{"formula": "CaLaCd2", "sg": "#225", "case": "Sc dopant on a Ca site, 25% Sc doping", "xc": "WC", "density of states within about 0.4 eV of the Fermi energy [states/eV per atom]": 0.834}
{"formula": "Cd4ZnHgTe6", "sg": "#1", "xc": "N12-SX", "calculated electronic band gap [eV]": 1.25}
{"formula": "CdHg2SeTe2", "sg": "#36", "case": "(010) surface, 11.7 Å thick film", "xc": "HSE12s", "calculated electronic band gap [eV]": 1.34}
{"formula": "V2Ru", "sg": "#63", "xc": "DFT (r2SCAN)", "density of states within about 0.2 eV of the Fermi energy [states/eV per atom]": 0.631}